{"compound": "Ba2SrCaSe3S", "space_group": "P1", "method": "r²SCAN", "hole conductivity effective mass (directional harmonic mean) [m₀]": 0.552, "total-energy difference E − E(ordered Pm) [meV/atom]": 2.462}
{"compound": "NbPO5", "space_group": "P4/nmm", "method": "SCAN+rVV10", "computed bandgap [eV]": 3.8}
{"compound": "InCo5S8", "space_group": "C2/m", "method": "PBEsol", "electronic density of states near the Fermi level (within about 0.4 eV) [states/eV per atom]": 0.544}
{"compound": "LaPt2Ge2", "space_group": "I4/mmm", "method": "PET-OMat-S (machine-learned potential)", "E_f [eV per atom]": -0.9}
{"compound": "Cd2Ga2Sn3", "space_group": "P-1", "system": "50% unlike-species pairs, P-1 ordering", "method": "PET-OMAD-S (machine-learned potential)", "remark": "doubtful", "cell volume per atom [Å³ per atom]": 24}
{"compound": "TaMn2In", "space_group": "P4/mmm", "system": "FM ordering", "method": "LDA", "magnetic moment per atom [μB/atom]": 0.5}
{"compound": "WHfS2Te2", "space_group": "P-3m1", "system": "using the WMoS2Te2 cell parameters", "method": "LDA", "electronic density of states near the Fermi level (within about 0.4 eV) [states/eV per atom]": 0.500}
{"compound": "Ba2PbS3", "space_group": "P-3m1", "system": "17% unlike-species pairs, P3m1 ordering", "method": "PET-OMat-S (machine-learned potential)", "E_f [eV per atom]": -1.6}